DFT results

r²SCAN+U run on HoFeO₃(001) surface in Pnma, O termination above 2 O and Ho (remark: 4f moments left out) finished: μ_loc (topmost Fe atoms) = 3.78 μ_B
HSE06 run on zinc-blende BN, carbon hopping between interstitial positions, q=0 (remark: In earlier runs, with structures that HSE06 relaxed itself, its barrier was 1.75 eV, so r2SCAN's may not suit this or the later methods; this method missed its lab check) finished: Em (3D) = 1.89 eV
HSE06 run on rhombohedral perovskite LaAlO₃, hafnium–vacancy defect pair (Hf_Al–V_La) (remark: the host may rearrange around Hf_Al–v_La(+2); a lower state of Hf_Al–v_La(+2) may be missing) finished: total spin moment for q = +2 = 2 μ_B
r²SCAN run on Sr4Mn3Ge3O15 in P63/m finished: μ_0M_s = 0.38 T, spin polarization at the Fermi level = 100 %
r²SCAN+rVV10 with HSE06 band edges run on defect chalcopyrite ZnGa₂Te₄, tellurium vacancy finished: transition level ε(+2/0) measured from the VBM = 0.28 eV, transition level ε(+2/0) measured down from the CBM = 1.52 eV, transition level ε(0/-1) measured from the VBM = 1.28 eV, transition level ε(0/-1) measured down from the CBM = 0.52 eV, transition level ε(-1/-2) measured from the VBM = 1.44 eV, transition level ε(-1/-2) measured down from the CBM = 0.37 eV
HSE06 run on BaY₂Si₂O₇F₂ in P1̄, nitrogen on the oxygen site, site 2i at 0.32 0.07 0.35 finished: transition level ε(+1/0) measured from the VBM = 1.56 eV, transition level ε(+1/0) measured down from the CBM = 5.37 eV, transition level ε(0/-1) measured from the VBM = 2.13 eV, transition level ε(0/-1) measured down from the CBM = 4.80 eV
r²SCAN with HSE06 band edges run on Ca₂Al₂Sn₂O₉ in Pbcn, lithium on the calcium site (remark: further charges may be stable) finished: transition level ε(0/-1) measured from the VBM = 1.66 eV, transition level ε(0/-1) measured down from the CBM = 3.17 eV
r²SCAN run on HfTi3N in Pmn21, (010) surface, ending in Hf over Ti finished: vertical relaxation of surface hafnium (negative towards the centre of the slab) = -0.04 Å
r²SCAN with HSE06 band edges run on Sr₇Hf(BO₃)₆ in R3̄, hafnium vacancy (remark: further charges may be stable) finished: no. of unpaired e⁻ (charge -2) = 0.00, no. of unpaired e⁻ (charge -3) = 1, no. of unpaired e⁻ (charge -4) = 0.00
HSE06 run on Mg₂GaPN₄(110) surface in Pmn2₁, Ga termination above N, from the bulk band edges finished: ionization potential = 5.02 eV
r²SCAN with HSE06 band edges run on ordered BeSiAs₁.₅P₀.₅ in C2, aluminum on the beryllium site, in the growth that favours it most finished: formation energy at the VBM for charge state +1 = -0.33 eV, formation energy at the VBM for charge state 0 = 1.22 eV
r²SCAN run on RhSbP(001) surface in P2₁/c, Sb termination above P finished: specific surface energy = 1.19 J/m2
r²SCAN run on LaFeGe₃(100) surface in I4mm, LaFeGe₃ termination above LaFeGe₃ finished: vertical relaxation of surface germanium (negative towards the centre of the slab) = 0.04 Å, vertical relaxation of surface iron (negative towards the centre of the slab) = -0.07 Å, vertical relaxation of surface lanthanum (negative towards the centre of the slab) = -0.16 Å
HSE06 run on La₅Si₃N₉(111) surface in Cmce, N termination above N (out of SiN), Si, a half layer of N, Si (out of SiN), LaN, N, N and La, from the bulk band edges finished: E_vac − E_CBM = 1.47 eV
r²SCAN run on V3Te4 in C2/m, dilute Sn solute (remark: it replaces V) finished: dissolution enthalpy under solute-saturated conditions = 0.72 eV, solute misfit volume = 17.3 Å³ per solute atom
r²SCAN run on Ca₂GeB₂O₇(201) surface in P4̄2₁m, O termination above O, O and B, from the bulk band edges finished: E_vac − E_CBM = 0.99 eV